Computed values

With PET-MAD, by classical dynamics, we obtain for LuHfF$_{7}$ (No. 105) (element: F, temperature: 800, vacancies: 0) an activation energy of F's diffusion in the perfect crystal, in dynamics under a universal potential of 0.25 eV.

Calculations on Ba$_{3}$AlSnF$_{5}$ (No. 160) (element: F, temperature: 800, vacancies: 0) with PET-MAD, by classical dynamics (remark: the mean slope of a curved Arrhenius plot) yield an activation energy of F's diffusion in the perfect crystal, in dynamics under a universal potential of 0.40 eV.

With PET-MAD, by classical dynamics, we obtain for KLaF4 (I41/amd) (element: F, temperature: 800, vacancies: 0) (remark: the mean slope of a curved Arrhenius plot) an activation energy of F's diffusion in the perfect crystal, in dynamics under a universal potential of 0.60 eV.

Calculations on K3LaF6 (P21/c) (element: F, temperature: 800, vacancies: 0) with PET-MAD, by classical dynamics yield an activation energy of F's diffusion in the perfect crystal, in dynamics under a universal potential of 0.42 eV.